Simulation summary

Ga-1212 (Sr₂PrCu₂GaO₇) by HSE06 (remark: 4f levels left out) -> calculated least direct gap 3.20 eV
C10H13NO4 in P-1 by HSE06 -> calculated least direct gap 3.68 eV, calculated band gap with spin-orbit coupling 3.65 eV
hexagonal KCaLaH₆ in P6̄ by HSE06 -> calculated least direct gap 4.35 eV, calculated band gap with spin-orbit coupling 4.06 eV
monoclinic TlBa₂PuO₆ in C2/m by r2SCAN+U -> calculated least direct gap 1.54 eV, calculated band gap with spin-orbit coupling 1.19 eV
AgCr(PO4)2 in P-1 by HSE06 -> calculated least direct gap 1.76 eV
MFM-300(Sc) (C₁₆H₈O₁₀Sc₂) by HSE06 -> calculated least direct gap 4.05 eV, calculated band gap with spin-orbit coupling 4.05 eV
KNaMoBr6 in P-31c by HSE06 -> calculated least direct gap 1.34 eV
monoclinic Cu₂(AsO₄)Cl in P2₁/m by HSE06 -> calculated least direct gap 3.30 eV